Simulation summary

Formula & Symmetry & Case & Method & Remark & Result \\
\hline
amorphous Al2O3 with 7.2 OH per nm² & - & reaction O-H* + Mo(NtBu)2(NMe2)2 → O-Mo(NtBu)2(NMe2)* + HNMe2 (Mo(NtBu)2(NMe2)2 = bis(tert-butylimido)bis(dimethylamido)molybdenum) at a full inhibitor layer of (dimethylamino)trimethylsilane (bound by SiMe3(NMe2) + H* → SiC3H9* + C2H7N; 2.7 per nm²), less one molecule per cell,, 1.11 nm² cell & rev-vdW-DF2//r²SCAN+rVV10 & not checked against measurements; from a constrained structure, not a true saddle; one patch of a glass that a learned potential made; the slab has a lower form; the true top may be higher & transition-state energy (relative to the separated reactants) 0.04 eV; shift of the transition-state energy by the inhibitor (inhibited less uninhibited surface, each at its best site) 0.93 eV \\
RuAl & Pm-3m & step along [010] on the Al-ended (100) surface, unreconstructed, one layer high, from the vicinal (401) surface with terraces 11.9 Å wide, second lowest-energy edge termination in PBEsol at midway chemical potentials, whose least coordinated atom is Al with 8 neighbours, with 0.5 fewer Al atoms per period than the crystal and its terraces would have & r²SCAN+rVV10 on rescaled PBEsol geometries & such dipoles came out smaller than the few measured ones & step dipole moment per period (positive if it lowers the work function) -0.639 D \\
Mn-decorated Σ5 (310)[001] symmetric tilt GB in face-centred cubic Rh & - & substituting for Rh, 4.38 solute atoms per nm² & LDA + Landauer transport & the same calculation in r2SCAN missed its lab check on pure metals' clean boundaries; the solute changed the boundary's structure; what a magnetic solute adds depends strongly on the functional; may not be converged & specific resistance of one spin channel alone (spin up) 1.22 fΩ m²; specific resistance of one spin channel alone (spin down) 1.03 fΩ m² \\
wurtzite aluminum nitride & - & O–Ga defect pair (O_N–Ga_Al), charge +1 & r2SCAN & such values missed their lab check, which had only other elements & initial-state Al 2p binding-energy shift from the perfect crystal (mean over 3 atoms 2.5 Å from the defect's centre) 1.03 eV; initial-state Al 2p binding-energy shift from the perfect crystal (mean over 2 atoms 3.7 Å from the defect's centre) 0.41 eV; initial-state Al 2p binding-energy shift from the perfect crystal (mean over 2 atoms 3.9 Å from the defect's centre) 0.41 eV \\
C6H6* adlayer on hexagonal MoSi2(10-11) (Si termination) & - & 1.78 nm² cell & r²SCAN+rVV10//rev-vdW-DF2 & not checked against measurements & mean adsorption energy per adsorbate (negative if bound) (3.9 per nm²) -0.49 eV \\
gaseous GeH2(OH)⁺ & - & singlet, cation of: dihydrido(hydroxo)germanium & ωB97X-D3(BJ) & - & zero-point energy 0.796 eV; lowest harmonic wavenumber 576 cm-1; highest harmonic wavenumber 3812 cm-1 \\
gas-phase ligand exchange Ir(acac)(CO)2 + Zn(C2H5)2 → Ir(C2H5)(CO)2 + Zn(C2H5)(acac) & - & acac: acetylacetonate & ωB97X-D3(BJ) & - & Ir-C distance (new bond in the first product) 2.08 Å; Ir-C Mayer bond order (new bond in the first product) 0.79; Hirshfeld charge on the Ir in the first product -0.02 e; Zn-O distance (new bond in the second product) 1.95 Å; Zn-O Mayer bond order (new bond in the second product) 1.01; Hirshfeld charge on the Zn in the second product 0.51 e \\
monoclinic HfO2, space group P21/c, doped with strontium (3.12% of cation sites) and containing 1.56% compensating oxygen vacancies & - & clamped to the polar phase's (001) plane at -3% biaxial strain, in its own lowest orientation, one quasi-random Hf31SrO63 cell & PBEsol & not checked against measurements & energy relative to the polar Pca21 film -36.1 meV per formula unit \\